Simulation summary

formula	space group	functional	shear modulus [GPa]	modulus of elasticity [GPa]	Poisson's ratio	ρ_calc [g/cm^3]	bulk modulus −V(∂P/∂V) [GPa]	Ranganathan–Ostoja-Starzewski anisotropy index
Hf2WAu	P4/mmm, no. 123	r2SCAN	56.5	152	0.35	16.3	164	0.16